Relaxed structures from a DFT study of the reaction Si2H5* → SiH2* + SiH3* (decomposition of an adsorbed fragment; the group's SiH3 moves to a surface Si atom that is three or more bonds from its site, and its Si atom bonds to a surface Si atom that is two bonds from its site) at the two atoms of one dimer (Si-Si2H5 and Si-H) on otherwise clean Si(001)-2×1

They can include metastable forms and reference structures, such as a clean host or a free molecule. Learned potentials proposed many of the starting structures, and made any amorphous part.

A slab (H38Si114), relaxed in r2SCAN+rVV10 with the first 64 atoms held:
152
Lattice="15.3748 0 0 0 15.3748 0 0 0 25" pbc="T T F"
H 1.922 0.789 6
H 5.766 0.789 6
H 9.609 0.789 6
H 13.453 0.789 6
H 1.922 3.055 6
H 5.766 3.055 6
H 9.609 3.055 6
H 13.453 3.055 6
H 1.922 4.633 6
H 5.766 4.633 6
H 9.609 4.633 6
H 13.453 4.633 6
H 1.922 6.899 6
H 5.766 6.899 6
H 9.609 6.899 6
H 13.453 6.899 6
H 1.922 8.476 6
H 5.766 8.476 6
H 9.609 8.476 6
H 13.453 8.476 6
H 1.922 10.742 6
H 5.766 10.742 6
H 9.609 10.742 6
H 13.453 10.742 6
H 1.922 12.32 6
H 5.766 12.32 6
H 9.609 12.32 6
H 13.453 12.32 6
H 1.922 14.586 6
H 5.766 14.586 6
H 9.609 14.586 6
H 13.453 14.586 6
Si 1.922 1.922 6.968
Si 5.766 1.922 6.968
Si 9.609 1.922 6.968
Si 13.453 1.922 6.968
Si 1.922 5.766 6.968
Si 5.766 5.766 6.968
Si 9.609 5.766 6.968
Si 13.453 5.766 6.968
Si 1.922 9.609 6.968
Si 5.766 9.609 6.968
Si 9.609 9.609 6.968
Si 13.453 9.609 6.968
Si 1.922 13.453 6.968
Si 5.766 13.453 6.968
Si 9.609 13.453 6.968
Si 13.453 13.453 6.968
Si 0 1.922 8.327
Si 3.844 1.922 8.327
Si 7.687 1.922 8.327
Si 11.531 1.922 8.327
Si 0 5.766 8.327
Si 3.844 5.766 8.327
Si 7.687 5.766 8.327
Si 11.531 5.766 8.327
Si 0 9.609 8.327
Si 3.844 9.609 8.327
Si 7.687 9.609 8.327
Si 11.531 9.609 8.327
Si 0 13.453 8.327
Si 3.844 13.453 8.327
Si 7.687 13.453 8.327
Si 11.531 13.453 8.327
Si 3.877 0.001 9.698
Si 7.651 0.003 9.701
Si 11.546 0.008 9.701
Si 15.318 0.001 9.68
Si 3.882 3.838 9.67
Si 7.658 3.841 9.672
Si 11.592 3.827 9.671
Si 15.355 3.839 9.69
Si 3.876 7.696 9.678
Si 7.644 7.692 9.679
Si 11.584 7.699 9.657
Si 15.342 7.689 9.669
Si 3.888 11.527 9.689
Si 7.647 11.527 9.687
Si 11.541 11.525 9.708
Si 15.336 11.533 9.694
Si 1.896 0.001 10.941
Si 9.631 3.811 10.91
Si 1.913 7.687 10.938
Si 9.631 7.723 10.897
Si 9.596 0.025 11.001
Si 1.944 3.848 10.956
Si 1.929 11.531 10.953
Si 9.575 11.505 10.998
Si 13.437 0.003 11.144
Si 5.765 3.833 11.102
Si 13.47 3.821 11.138
Si 5.752 7.711 11.13
Si 13.462 7.69 11.106
Si 5.774 11.519 11.149
Si 13.442 11.54 11.148
Si 5.767 0.003 11.166
Si 9.722 5.77 12.11
Si 1.917 1.918 12.274
Si 9.595 1.966 12.345
Si 1.987 5.777 12.272
Si 1.946 9.602 12.263
Si 9.542 9.564 12.33
Si 1.916 13.459 12.274
Si 9.589 13.452 12.297
Si 5.746 5.759 12.466
Si 13.481 5.768 12.494
Si 13.435 9.598 12.526
Si 5.763 1.945 12.561
Si 13.44 1.913 12.576
Si 5.77 9.61 12.586
Si 5.765 13.441 12.559
Si 13.443 13.462 12.565
Si 7.872 5.773 13.455
Si 0.12 5.794 13.75
Si 11.453 5.763 13.699
Si 0.105 1.799 13.818
Si 11.405 1.872 13.84
Si 3.735 2.03 13.805
Si 3.767 5.712 13.802
Si 11.412 9.539 13.791
Si 0.092 9.567 13.765
Si 3.719 9.67 13.786
Si 3.736 13.348 13.805
Si 7.78 13.342 13.835
Si 0.102 13.573 13.815
Si 11.411 13.55 13.822
Si 7.752 2.051 13.891
Si 7.772 9.585 13.914
Si 2.863 0.001 14.548
Si 1.044 3.806 14.535
Si 1.02 11.56 14.538
Si 8.665 0.002 14.584
Si 10.499 11.535 14.561
Si 10.819 3.879 14.914
Si 0.837 7.678 14.941
Si 8.439 4.075 14.984
Si 8.366 7.495 14.975
Si 10.765 7.608 14.983
Si 3.236 7.693 14.985
Si 10.884 0.011 15.227
Si 3.259 3.865 15.233
Si 3.234 11.512 15.226
Si 8.293 11.498 15.253
Si 0.638 15.373 15.277
H 6.114 5.715 16.283
H 11.328 7.588 16.364
Si 7.596 5.766 16.464
Si 3.981 7.849 17.201
H 5.401 8.294 17.218
H 7.887 5.776 17.927
H 3.873 6.543 17.898
H 3.161 8.854 17.925
